{"compound": "SnTi4MgC2", "space_group": "#187", "method": "SCAN+rVV10", "density of states N(E) averaged over approximately EF ± 0.4 eV [states/eV per atom]": 0.527}
{"compound": "Ga3Ni2Ca3", "space_group": "#11", "system": "substitutional hafnium on the calcium site (9-fold site), on 1 of 12 sublattice sites", "method": "PBEsol", "substitution energy [eV]": 0.2}
{"compound": "MoTiN2", "space_group": "#164", "system": "substitutional oxygen on the nitrogen site, on 1 of 18 sublattice sites", "method": "PBEsol", "density of states N(E) averaged over approximately EF ± 0.4 eV [states/eV per atom]": 0.315}
{"compound": "Ac2GeI2", "space_group": "C2/m", "method": "rev-vdW-DF2", "remark": "doubtful", "CBM effective mass [m0]": 0.34}